Calculated properties

formula	system	method	remark	⁶⁷Zn quadrupole coupling constant (C_Q) [MHz]	EFG asymmetry parameter η
low-density a-InGaZnO4 (ρ = 5.53 g/cm³)	Zn atom (bonded to 4 O; 3.87 Å from the defect) at interstitial H (charge -1; as H on metal; nearest metals In at 1.7 Å, Zn at 2.7 Å, In at 2.7 Å, Zn at 3.9 Å and Ga at 3.9 Å)	DFT-r2SCAN	such values missed their lab check; a learned potential made the glass; usually not the lowest form at this charge; includes a lasting rearrangement of the glass; the sign means little, as η is near 1	-15.4	0.93